Compound  Space group  Functional  Result
tetragonal Au2CaGe2  I4/mmm  DFT (r2SCAN)  number of electrons in occupied 5d states per Au atom 9.7; barycentre of the filled part of the Au 5d band referenced to the Fermi energy -4.90 eV; number of electrons in occupied 4s states per Ge atom 1.7; barycentre of the filled part of the Ge 4s band referenced to the Fermi energy -8.14 eV; number of electrons in occupied 4p states per Ge atom 2.9; barycentre of the filled part of the Ge 4p band referenced to the Fermi energy -3.58 eV
orthorhombic Al2Si2Y3  Immm  DFT (r2SCAN)  number of electrons in occupied 4d states per Y atom 2.1; barycentre of the filled part of the Y 4d band referenced to the Fermi energy -1.87 eV; number of electrons in occupied 3p states per Al atom 2.3; barycentre of the filled part of the Al 3p band referenced to the Fermi energy -3.05 eV; number of electrons in occupied 3p states per Si atom 3.1; barycentre of the filled part of the Si 3p band referenced to the Fermi energy -2.64 eV
monoclinic CuF11PdZr2  C2/m  DFT (r2SCAN)  number of electrons in occupied 2p states per F atom 5.6; barycentre of the filled part of the F 2p band referenced to the Fermi energy -6.26 eV
tetragonal Pt2SbY5  I4/mcm  DFT (r2SCAN)  number of electrons in occupied 5p states per Sb atom 3.9; barycentre of the filled part of the Sb 5p band referenced to the Fermi energy -3.11 eV
tetragonal Co2ScZr2  P4/mbm  DFT (r2SCAN)  number of electrons in occupied 3d states per Sc atom 1.8; barycentre of the filled part of the Sc 3d band referenced to the Fermi energy -1.53 eV; number of electrons in occupied 4d states per Zr atom 3.3; barycentre of the filled part of the Zr 4d band referenced to the Fermi energy -1.96 eV; number of electrons in occupied 3d states per Co atom 7.8; barycentre of the filled part of the Co 3d band referenced to the Fermi energy -2.04 eV
Pd5SnSe  P4/mmm  DFT (r2SCAN)  number of electrons in occupied 4p states per Se atom 4.3; barycentre of the filled part of the Se 4p band referenced to the Fermi energy -5.42 eV
hexagonal AuC2SiTa4  P-6m2  DFT (r2SCAN)  number of electrons in occupied 5d states per Ta atom 3.9; barycentre of the filled part of the Ta 5d band referenced to the Fermi energy -3.68 eV; number of electrons in occupied 5d states per Au atom 9.5; barycentre of the filled part of the Au 5d band referenced to the Fermi energy -4.99 eV; number of electrons in occupied 3p states per Si atom 2.9; barycentre of the filled part of the Si 3p band referenced to the Fermi energy -3.57 eV
hexagonal F8Rb3Ta  P6_3mc  DFT (r2SCAN)  number of electrons in occupied 4p states per Rb atom 6.0; Rb 4p-band center vs. VBM (occupied states) -8.03 eV; number of electrons in occupied 5d states per Ta atom 2.0; Ta 5d-band center vs. VBM (occupied states) -5.21 eV; number of electrons in occupied 2p states per F atom 5.6; F 2p-band center vs. VBM (occupied states) -3.24 eV
tetragonal Ga5ScZn  P4/mmm  DFT (r2SCAN)  number of electrons in occupied 4p states per Ga atom 2.1; barycentre of the filled part of the Ga 4p band referenced to the Fermi energy -4.04 eV
tetragonal CsF13Sb4  I-4  DFT (r2SCAN)  number of electrons in occupied 5p states per Cs atom 6.0; Cs 5p-band center vs. VBM (occupied states) -5.01 eV; number of electrons in occupied 5s states per Sb atom 1.7; Sb 5s-band center vs. VBM (occupied states) -4.82 eV; number of electrons in occupied 5p states per Sb atom 1.2; Sb 5p-band center vs. VBM (occupied states) -3.42 eV
YAsS  Pnma  DFT (r2SCAN)  number of electrons in occupied 4d states per Y atom 1.9; number of electrons in occupied 4s states per As atom 1.7; barycentre of the filled part of the As 4s band referenced to the Fermi energy -10.95 eV; number of electrons in occupied 4p states per As atom 3.4; number of electrons in occupied 3p states per S atom 4.7; barycentre of the filled part of the S 3p band referenced to the Fermi energy -3.34 eV
triclinic Ag2BaS3SnTe  P1  r2SCAN+rVV10  number of electrons in occupied 5p states per Sn atom 2.1; number of electrons in occupied 5s states per Te atom 1.8; Te 5s-band center vs. VBM (occupied states) -11.53 eV; number of electrons in occupied 5p states per Te atom 4.7; Te 5p-band center vs. VBM (occupied states) -2.94 eV; number of electrons in occupied 3p states per S atom 4.9
trigonal IrO6TeZn  P-31c  DFT (r2SCAN)  number of electrons in occupied 3d states per Zn atom 9.9; Zn 3d-band center vs. VBM (occupied states) -5.57 eV; number of electrons in occupied 5d states per Ir atom 6.7; Ir 5d-band center vs. VBM (occupied states) -3.42 eV; number of electrons in occupied 5s states per Te atom 0.8; Te 5s-band center vs. VBM (occupied states) -10.55 eV
rhombohedral Ti2YZn9  R-3m  DFT (r2SCAN)  number of electrons in occupied 4d states per Y atom 2.9; barycentre of the filled part of the Y 4d band referenced to the Fermi energy -2.36 eV; number of electrons in occupied 3d states per Ti atom 3.1; barycentre of the filled part of the Ti 3d band referenced to the Fermi energy -1.25 eV; number of electrons in occupied 3d states per Zn atom 10; barycentre of the filled part of the Zn 3d band referenced to the Fermi energy -7.66 eV
Cs3Pb2Cl4F3  Imm2  r2SCAN+rVV10  number of electrons in occupied 3p states per Cl atom 5.6; Cl 3p-band center vs. VBM (occupied states) -2.14 eV; number of electrons in occupied 2p states per F atom 5.7; F 2p-band center vs. VBM (occupied states) -3.34 eV
orthorhombic Ge3La4Zn  Pmm2  DFT (r2SCAN)  number of electrons in occupied 4s states per Ge atom 1.4; barycentre of the filled part of the Ge 4s band referenced to the Fermi energy -8.29 eV; number of electrons in occupied 4p states per Ge atom 2.9; barycentre of the filled part of the Ge 4p band referenced to the Fermi energy -2.22 eV
monoclinic Cs2MgPu2Se6  C2/m  r2SCAN+rVV10  number of electrons in occupied 5p states per Cs atom 6.0; Cs 5p-band center vs. VBM (occupied states) -8.32 eV; number of electrons in occupied 6d states per Pu atom 2.4; number of electrons in occupied 5f states per Pu atom 5.1; Pu 5f-band center vs. VBM (occupied states) -1.31 eV; number of electrons in occupied 4p states per Se atom 4.7
triclinic C14H18BrClN2  P-1  r2SCAN+rVV10  number of electrons in occupied 2p states per C atom 2.8; C 2p-band center vs. VBM (occupied states) -5.03 eV; number of electrons in occupied 1s states per H atom 0.7; H 1s-band center vs. VBM (occupied states) -5.84 eV; number of electrons in occupied 2p states per N atom 3.5; N 2p-band center vs. VBM (occupied states) -5.51 eV
orthorhombic BCsGd2Na2O11P2  Cmcm  DFT (r2SCAN)  number of electrons in occupied 2p states per B atom 1.0; B 2p-band center vs. VBM (occupied states) -3.85 eV; number of electrons in occupied 3p states per P atom 1.0; P 3p-band center vs. VBM (occupied states) -4.69 eV; number of electrons in occupied 2p states per O atom 5.0; O 2p-band center vs. VBM (occupied states) -2.31 eV
Cu2Au4Ga  I4/mmm  DFT (r2SCAN)  number of electrons in occupied 4p states per Ga atom 2.7; barycentre of the filled part of the Ga 4p band referenced to the Fermi energy -4.56 eV
La2YRh4Ga3  P-4m2  DFT (r2SCAN)  number of electrons in occupied 4d states per Rh atom 8.4; barycentre of the filled part of the Rh 4d band referenced to the Fermi energy -2.45 eV; number of electrons in occupied 4s states per Ga atom 1.2; barycentre of the filled part of the Ga 4s band referenced to the Fermi energy -6.83 eV; number of electrons in occupied 4p states per Ga atom 2.1; barycentre of the filled part of the Ga 4p band referenced to the Fermi energy -2.66 eV
rhombohedral Be2Cl8K2Sr  R-3m  DFT (r2SCAN)  number of electrons in occupied 3p states per K atom 6.0; K 3p-band center vs. VBM (occupied states) -11.47 eV; number of electrons in occupied 3p states per Cl atom 5.6; Cl 3p-band center vs. VBM (occupied states) -1.35 eV
tetragonal CdMg2Te5Zn2  I-4m2  r2SCAN+rVV10  number of electrons in occupied 4d states per Cd atom 10; Cd 4d-band center vs. VBM (occupied states) -8.17 eV; number of electrons in occupied 3d states per Zn atom 10; Zn 3d-band center vs. VBM (occupied states) -6.63 eV; number of electrons in occupied 5s states per Te atom 1.9; Te 5s-band center vs. VBM (occupied states) -10.69 eV
monoclinic La2LiMoO6  P2_1/c  r2SCAN+U  number of electrons in occupied 2p states per O atom 4.8; O 2p-band center vs. VBM (occupied states) -3.46 eV
rhombohedral Au6SiSr  R-3m  DFT (r2SCAN)  number of electrons in occupied 5d states per Au atom 9.7; barycentre of the filled part of the Au 5d band referenced to the Fermi energy -4.47 eV; number of electrons in occupied 3p states per Si atom 3.1; barycentre of the filled part of the Si 3p band referenced to the Fermi energy -4.30 eV
monoclinic Cl5CuPbRb  C2/c  r2SCAN+U+rVV10  number of electrons in occupied 4p states per Rb atom 6.0; Rb 4p-band center vs. VBM (occupied states) -9.20 eV; number of electrons in occupied 6s states per Pb atom 1.9; Pb 6s-band center vs. VBM (occupied states) -6.03 eV; number of electrons in occupied 6p states per Pb atom 1.3; number of electrons in occupied 3d states per Cu atom 9.3
tetragonal BaCu2O8V2  I-42d  r2SCAN+U  number of electrons in occupied 2p states per O atom 4.9; O 2p-band center vs. VBM (occupied states) -2.47 eV
Zr2Pd2Sn  P4/mbm  DFT (r2SCAN)  number of electrons in occupied 4d states per Zr atom 3.0; barycentre of the filled part of the Zr 4d band referenced to the Fermi energy -2.59 eV; number of electrons in occupied 4d states per Pd atom 9.2; barycentre of the filled part of the Pd 4d band referenced to the Fermi energy -4.07 eV; number of electrons in occupied 5s states per Sn atom 1.4; barycentre of the filled part of the Sn 5s band referenced to the Fermi energy -8.01 eV
Sc3PtGa3  C2/m  DFT (r2SCAN)  number of electrons in occupied 3d states per Sc atom 1.7; barycentre of the filled part of the Sc 3d band referenced to the Fermi energy -1.72 eV; number of electrons in occupied 5d states per Pt atom 8.9; barycentre of the filled part of the Pt 5d band referenced to the Fermi energy -3.84 eV; number of electrons in occupied 4s states per Ga atom 1.2; barycentre of the filled part of the Ga 4s band referenced to the Fermi energy -6.59 eV
tetragonal MnRu2Sc  P4/mmm  DFT (r2SCAN)  number of electrons in occupied 3d states per Sc atom 1.9; barycentre of the filled part of the Sc 3d band referenced to the Fermi energy -2.24 eV; number of electrons in occupied 3d states per Mn atom 5.5; barycentre of the filled part of the Mn 3d band referenced to the Fermi energy -2.73 eV; number of electrons in occupied 4d states per Ru atom 7.5; barycentre of the filled part of the Ru 4d band referenced to the Fermi energy -2.11 eV
orthorhombic GePdSr2  Amm2  DFT (r2SCAN)  number of electrons in occupied 4d states per Pd atom 9.6; barycentre of the filled part of the Pd 4d band referenced to the Fermi energy -3.03 eV; number of electrons in occupied 4s states per Ge atom 1.7; barycentre of the filled part of the Ge 4s band referenced to the Fermi energy -8.24 eV; number of electrons in occupied 4p states per Ge atom 3.9; barycentre of the filled part of the Ge 4p band referenced to the Fermi energy -1.85 eV
tetragonal Pd14ScTe  P4/mmm  DFT (r2SCAN)  number of electrons in occupied 5p states per Te atom 3.7; barycentre of the filled part of the Te 5p band referenced to the Fermi energy -5.68 eV